Computed values

SOGGA11 run on Ag3GaMg4 in P4/mmm, #123 (remark: doubtful) finished: DOS within ~0.4 eV of E_F = 0.301 states/eV per atom
MS-PBEl run on In3PtTi12 in P4/mmm, #123, neutral vacancy on the indium sublattice (site 2 of 2), 32-atom supercell finished: DOS within ~0.4 eV of E_F = 1.411 states/eV per atom
r²SCAN run on AsBaPt3 in C2/c, #15, palladium-on-platinum substitution (9-fold site), 1/18 substitution finished: DOS within ~0.4 eV of E_F = 0.441 states/eV per atom
HSE06 run on AgSnY2 in P4/mmm, #123 finished: DOS within ~0.4 eV of E_F = 0.621 states/eV per atom, modulus of rigidity (Hill average) = 30.35 GPa, Young's modulus (Voigt–Reuss–Hill average) = 79.07 GPa, elastic constant C11 = 106.4 GPa, elastic constant C12 = 37.06 GPa, elastic constant C13 = 56.18 GPa
v2-sregTM run on Cu6Ga2TaTi3 in Cm, #8 finished: DOS within ~0.4 eV of E_F = 0.847 states/eV per atom, spin polarisation of the electronic states near the Fermi level = 0.12 %, maximum local spin moment = 0.739 μ_B
GGA-PBEsol run on L21 Co2FeGa, titanium-on-gallium substitution, 1/8 substitution finished: DOS within ~0.4 eV of E_F = 0.547 states/eV per atom, spin polarisation of the electronic states near the Fermi level = -19.04 %, net μ_spin per cell = 40.52 μ_B, maximum local spin moment = 2.835 μ_B
r2SCAN+D3(BJ)-ATM run on Ge3Si2Sn3 in Pm, #6, thallium-on-tin substitution (next to 2 Ge, 1 Si and 1 Sn), 1/12 substitution finished: DOS within ~0.4 eV of E_F = 0.134 states/eV per atom
WC run on MoSi2-type Au2Al in I4/mmm finished: DOS within ~0.4 eV of E_F = 0.235 states/eV per atom
OFR2 run on CoCuIn2 in P6/mmm, #191 finished: DOS within ~0.4 eV of E_F = 0.543 states/eV per atom, spin polarisation of the electronic states near the Fermi level = -46.00 %, maximum local spin moment = 1.434 μ_B
r2SCAN+SOC run on Hf2Si in I4/mcm, #140, tantalum-on-hafnium substitution, 1/16 substitution finished: DOS within ~0.4 eV of E_F = 0.386 states/eV per atom
HISS run on Cu3SbSe4 in P-43m, #215, phosphorus-on-selenium substitution, 1/16 substitution finished: DOS within ~0.4 eV of E_F = 0.220 states/eV per atom
HSE06 run on Al4Ca2Ga3Zn in P-4m2, #115, copper-on-gallium substitution (4-fold site), 1/12 substitution (remark: doubtful) finished: DOS within ~0.4 eV of E_F = 0.186 states/eV per atom